r2SCAN gives ZnHg2Te3 [Cmc21] a formation energy per atom of -0.31 eV atom⁻¹. PBEsol gives Mn3Ge2 [R-3m] a formation energy per atom of -0.14 eV atom⁻¹. r²SCAN+D3(BJ) gives the tin selenide SnSe5 [C2/m] a formation energy per atom of -0.11 eV atom⁻¹. HSE06 predicts that the strontium nickel copper silicide SrNiCuSi [P-6m2] (remark: doubtful: it includes the strain energy of another functional's geometry) has a formation energy per atom of -0.38 eV atom⁻¹. HSE06 gives Mn3Co4Ga intermetallic [I4/mmm] (remark: doubtful: it includes the strain energy of another functional's geometry) a formation energy per atom of -0.04 eV atom⁻¹. PET-MAD-S 1.6 (machine-learned potential) predicts that Hf2Ta5NbC8 [R3m] has a formation energy per atom of -0.84 eV atom⁻¹. PET-MAD-S 1.6 (machine-learned potential) predicts that ordered CsPbI2.25Br0.75 [Pm] has a formation energy per atom of -1.42 eV atom⁻¹. r2SCAN predicts that TaAu2Cu intermetallic [P4mm] has a formation energy per atom of -0.01 eV atom⁻¹. WC gives YHfIr2 intermetallic [P4/mmm] (remark: doubtful: it includes the strain energy of another functional's geometry) a formation energy per atom of -0.86 eV atom⁻¹. r2SCAN gives ordered Hg0.4Zn0.6Se0.1S0.1Te0.8 [Cm] a formation energy per atom of -0.42 eV atom⁻¹. rev-vdW-DF2 predicts that MnTe4 [P4/mcc] (remark: not the ground state) has a formation energy per atom of 0.07 eV atom⁻¹. rMS-RPBEl gives La2PdPtGa4Al8 [I4/mmm] (remark: doubtful: the cell isn't fully relaxed) a formation energy per atom of -0.69 eV atom⁻¹. PET-MAD-S 1.6 (machine-learned potential) gives the lanthanum aluminum silicide La3Al3Si [Imm2] a formation energy per atom of -0.58 eV atom⁻¹. PET-OMAD-S (machine-learned potential) gives the zirconium aluminum arsenide Zr4AlAs [P4/mcc] a formation energy per atom of -0.65 eV atom⁻¹. r2SCAN gives SnGeSi4 [P3m1] a formation energy per atom of 0.10 eV atom⁻¹. LDA predicts that CaPd4Ga6 intermetallic [P-6m2] has a formation energy per atom of -0.63 eV atom⁻¹. PET-OMat-S (machine-learned potential) predicts that Al10As3P5Sb2 [Pm] has a formation energy per atom of -0.23 eV atom⁻¹. MS0 predicts that the barium bismuth oxide Ba5Bi2O2 [C2/m] (remark: doubtful: it includes the strain energy of another functional's geometry) has a formation energy per atom of -1.76 eV atom⁻¹. WC gives Zr2Sn [I4/mmm] (remark: doubtful: it includes the strain energy of another functional's geometry) a formation energy per atom of -0.46 eV atom⁻¹. r2SCAN predicts that BaCu2Al intermetallic [P63/mmc] has a formation energy per atom of -0.23 eV atom⁻¹. r²SCAN+SOC predicts that the hafnium tantalum vanadium carbide Hf2Ta3VC6 [C2/m] (remark: doubtful: it includes the strain energy of another functional's geometry) has a formation energy per atom of -0.83 eV atom⁻¹. r2SCAN predicts that the molybdenum chromium nitride Mo5Cr3N8 [P3m1] has a formation energy per atom of -0.48 eV atom⁻¹. BLYP predicts that ordered IrIn0.2Al0.8 [P4/mmm] (remark: doubtful: it includes the strain energy of another functional's geometry) has a formation energy per atom of -0.76 eV atom⁻¹. N12 gives Sr2CaIn4O9 [R32] a formation energy per atom of -1.95 eV atom⁻¹.